First-principles data

In3GaO6 (space group Ia-3); r²SCAN; specific heat at 300 K: 0.390 J/(g K)